1. Zr4IrZn3 (Pmmm), 193Ir Mössbauer spectrum: r2SCAN Mössbauer quadrupole splitting of iridium 2.18 mm/s, main component Vzz of the EFG tensor at Ir 13.1 ×10²¹ V/m², quadrupole asymmetry parameter for iridium 0.71